Simulation summary

DFT-PBEsol run on MoCoSi (No. 216) finished: density of states within about 0.2 eV of the Fermi level = 1.416 states/eV per atom, mean Fermi velocity = 1.844 10⁵ m/s, spin polarisation near the Fermi level = 29.18 %, shear modulus (Hill average) = 89.81 GPa, Young's modulus (Hill average) = 237.6 GPa, elastic constant C11 = 342.7 GPa